Calculated properties

| Crystal | Space group | Case | Method | Remark | Result |
|---|---|---|---|---|---|
| c-boron nitride | - | V_B-mediated Ca_B diffusion, path: the lowest for long-range travel, charge -4 | DFT (PBEsol) | not checked against measurements | lowest principal value of the saddle's elastic dipole less the ground state's orientation average (positive if it expands the crystal) -24.9 eV; middle principal value of the saddle's elastic dipole less the ground state's orientation average (positive if it expands the crystal) 1.4 eV; highest principal value of the saddle's elastic dipole less the ground state's orientation average (positive if it expands the crystal) 24.8 eV |
| non-crystalline In-Ga oxide of metal composition In:Ga = 2:1 | - | In atom (bonded to 6 O and 1 H; to 6 O without the defect; 1.94 Å from the defect) at interstitial H (charge -1; as H on metal; nearest metals In at 1.9 Å, In at 1.9 Å, Ga at 2.6 Å, In at 3.2 Å and Ga at 3.3 Å) | LAK on r2SCAN geometries | such values missed their lab check, which had only other elements; a learned potential made the glass; usually not the lowest form at this charge; includes a lasting rearrangement of the glass | quadrupole coupling C_Q of ¹¹⁵In -124 MHz |
| gaseous CoCl2(AsH3) | - | name: (arsine)dichlorocobalt | binary-encounter-Bethe (BEB) theory on G0W0 levels//ωB97X-D3(BJ) | not checked against measurements | total electron-impact ionization cross section at 70 eV 14.6 Å²; total electron-impact ionization cross section at 100 eV 14.4 Å²; total electron-impact ionization cross section at 200 eV 11.7 Å²; total electron-impact ionization cross section at 500 eV 7.14 Å²; total electron-impact ionization cross section at 1000 eV 4.40 Å² |
| rutile SnO2 | P42/mnm | Y on Sn's site, charge 0, spin 1/2, about Cs symmetry, nucleus: Sn with 6 O at 2.06 to 2.08 Å, 4.74 Å from the atom with the most spin, mean of 2 alike | PBEsol on HSE06 geometries | - | net spin on the atom (in its Voronoi cell) -0.001 electrons |